| compound | case | functional | remark | highest overall climb for the wall to pass the defect (easier direction) [eV] | highest overall climb for the wall to pass the defect (harder direction) [eV] |
|---|---|---|---|---|---|
| yttrium substituted on the hafnium site at the 180° domain wall on (110) in ferroelectric Pca2_1 Hf0.5Zr0.5O2 | with the tetragonal pattern reversed and the polar layers in register, cations ordered in planes that alternate along c, charge -1, defect at (0, 0, 0) of the non-polar parent's cell, one defect per 74 Å² of wall, wall moving with oxygen crossing the cation plane | PBEsol on r2SCAN+rVV10 geometries | not checked against measurements; depends on the cell's width; uncorrected for its images' field, which can attract the wall | 0.314 | 0.353 |